{"formula": "BaLa2O4", "sg": "P63mc", "xc": "r²SCAN+rVV10", "mass density [g/cc]": 6.46, "formation energy ΔE_cp relative to the most competing phases [meV atom⁻¹]": 108, "cohesive energy [eV per atom]": 6.54}
{"formula": "Cu3O4", "sg": "P4/mnc", "xc": "r²SCAN+U", "mass density [g/cc]": 5.33, "formation energy ΔE_cp relative to the most competing phases [meV atom⁻¹]": 113}
{"formula": "Sc5Hg2B8", "sg": "P-3m1", "xc": "r2SCAN meta-GGA", "mass density [g/cc]": 6.38, "formation energy ΔE_cp relative to the most competing phases [meV atom⁻¹]": 29, "cohesive energy [eV per atom]": 5.47, "D(E_F) [per eV per atom]": 0.40}
{"formula": "Heusler Pd2MnAl", "sg": "Fm-3m", "xc": "r2SCAN meta-GGA", "mass density [g/cc]": 8.41, "formation energy ΔE_cp relative to the most competing phases [meV atom⁻¹]": 17, "cohesive energy [eV per atom]": 4.47, "D(E_F) [per eV per atom]": 0.41}